wurtzite Al0.75Sc0.25N with Y on 16.7% of the cation sites, (0001) film at -1% biaxial strain, one quasi-random Al28Sc12Y8N48 cell, uniform polarization reversal through the layered hexagonal structure
functional: DFT (LDA)
remark: not checked against measurements
switching barrier: 241.7 meV per formula unit
energy of the reversed state relative to the start, with the dopants left in place: -2.1 meV per formula unit

aniline adsorbed on bare α-quartz SiO2(0001), closed by siloxane bridges, molecular adsorption, coverage 0.70 nm⁻²
functional: RPA+rSE@PBEsol//r2SCAN+rVV10
remark: not checked against measurements
adsorption energy (negative if bound): -0.45 eV

wurtzite ZnO (space group P63mc), vacancy on O's site, charge +2, no free-carrier scattering, 1e20 defects/cm³, 300 K, relaxation-time approximation
functional: HSE06 (partly with r2SCAN force constants) + T-matrix and Boltzmann transport
remark: the same calculation in r2SCAN missed its lab check on dopants that give free carriers; the defect's scattering is probably a little low; a lower structure may have been missed; this charge state may not be the stable one
phonon frequency (below which 50% of the heat is carried): 1.7 THz
phonon mean free path (below which 50% of the heat is carried): 150 nm

gas-phase reaction AsMe2(vinyl) → AsMe2 + vinyl
functional: a collision-limit estimate on ωB97M(2)//PBE0-D3(BJ)
remark: not checked against measurements
log10 of an upper bound on the high-pressure rate constant in s⁻¹ (200 °C): -15.6
log10 of an upper bound on the high-pressure rate constant in s⁻¹ (300 °C): -9.6
log10 of an upper bound on the high-pressure rate constant in s⁻¹ (400 °C): -5.3

fluorinated silicate glass (SiOF) containing 7 at.% F (Si36F8O68 cell), one H2 molecule
functional: r2SCAN+rVV10
remark: not checked against measurements; the glass is a bond-switching model
barrier to permeation (highest point of the easiest path through the glass, relative to the free gas, median over 5 cells): 0.19 eV
barrier to permeation with zero-point energy (highest point of the easiest path through the glass, relative to the free gas, median over 5 cells): 0.29 eV
barrier to diffusion (highest point of the easiest path through the glass, relative to the lowest site, median over 5 cells): 0.31 eV
barrier to diffusion with zero-point energy (highest point of the easiest path through the glass, relative to the lowest site, median over 5 cells): 0.37 eV

YNi4B (yttrium nickel boride) (space group P6/mmm, No. 191)
functional: TASK
remark: not checked against measurements
product ρλ of resistivity and mean free path (constant mean free path, along a): 25.1 ×10⁻¹⁶ Ω m²
product ρλ of resistivity and mean free path (constant mean free path, along c): 9.26 ×10⁻¹⁶ Ω m²
product ρλ of resistivity and mean free path (constant mean free path, averaged over directions): 16.0 ×10⁻¹⁶ Ω m²

loss of one H atom from adsorbed CHOH to the Al/Sc-terminated Al3Sc(111) surface, leaving COH* and H*
functional: rev-vdW-DF2
remark: not checked against measurements
reaction energy (each species adsorbed separately): 0.55 eV

free-standing HfO2 slab (parent phase: polar orthorhombic Pca21, orientation: (001), cation layers: 6), 2 HF added per 26 Å² cell on each of the two surfaces, polar c axis, (+) and (−) faces those of the as-cut slab
functional: r2SCAN+rVV10
remark: not checked against measurements; the film left that phase as it relaxed, and what it became depends on the search; sensitive to the arrangement of H
vacuum level at the polarization's positive face minus that at its negative face: 0.35 eV

cubic zinc-blende AlN with 25% of the cations substituted by La, cell and ions relaxed to zero stress, single Al36La12N48 SQS cell
functional: HSE06 on r2SCAN+rVV10 geometries
remark: not checked against measurements
energy relative to the wurtzite phase: 159.7 meV per formula unit

gas-phase reaction InCl2(OMe) → InHCl2 + HCHO
functional: transition-state theory on r2SCAN-D4//PBE0-D3(BJ)
remark: not checked against measurements
log10 of the high-pressure rate constant in s⁻¹ (200 °C): -1.7
log10 of the high-pressure rate constant in s⁻¹ (300 °C): 0.8
log10 of the high-pressure rate constant in s⁻¹ (400 °C): 2.7

NaCl-type GaN with 25% Mg and 25% Zr substitution on the cation sublattice, cell and ions relaxed to zero stress, single Ga24Mg12Zr12N48 SQS cell
functional: HSE06 on r2SCAN+rVV10 geometries
remark: not checked against measurements
highest filled level relative to the wurtzite phase's (aligned at the anions): -0.10 eV
lowest empty level relative to the wurtzite phase's (aligned at the anions): -0.37 eV

tetragonal HfO2:Si (P42/nmc, Si at 6.25% of cations), cell and ions relaxed to zero stress, single Hf30Si2O64 SQS cell
functional: r2SCAN+rVV10
remark: not checked against measurements; the tetragonal cell is distorted, and is tetragonal only on average
shortest edge of the pseudocubic cell: 5.026 Å
middle edge of the pseudocubic cell: 5.042 Å
longest edge of the pseudocubic cell: 5.188 Å